Calculated properties

## In4Al2AsP5 in P3m1, trigonal
LDA results
electron effective mass: 0.07 electron masses

## RbLiCaSe2 in I-4m2, tetragonal
PBEsol results
electron effective mass: 0.28 electron masses

## Ca2SeH2 in P-3m1, trigonal
r²SCAN results
electron effective mass: 0.58 electron masses

## Sr2AuO2Br in R-3m, rhombohedral
SG4 results
electron effective mass: 0.62 electron masses

## Sr2CdSe3 in Immm
LDA results
electron effective mass: 0.16 electron masses

## Sr2CdPAs in P2_1/m, monoclinic
r²SCAN results
electron effective mass: 0.36 electron masses

## Ba2PdH4 in I4/mmm, tetragonal
PBEsol results
electron effective mass: 0.57 electron masses

## AlIn3O4Cl4 in Fmm2, orthorhombic
rVV10 results
electron effective mass: 0.32 electron masses

## Al2IBr in C2/m, monoclinic
rVV10 results
remark: doubtful: the gap is so narrow that the bands may be inverted
electron effective mass: 0.48 electron masses

## GeBi2STe3 in R3m
r²SCAN results
electron effective mass: 1.07 electron masses

## Ba2Bi2O2Se3 in C2/m
PBEsol results
electron effective mass: 0.33 electron masses

## Ba4Tl3InBi2As2 in Cm, monoclinic
r²SCAN results
remark: doubtful
electron effective mass: 0.47 electron masses

## MgCdSeS in I4_1md, tetragonal
N12-SX results
remark: doubtful
electron effective mass: 0.26 electron masses

## MgCdAl4O8 in F-43m, cubic
r²SCAN results
electron effective mass: 0.37 electron masses

## Ag2HgBr2I2 in P1
r²SCAN results
electron effective mass: 0.28 electron masses

## Ba3Hf2PbO9 in P-3m1, trigonal
r²SCAN results
remark: doubtful
electron effective mass: 0.65 electron masses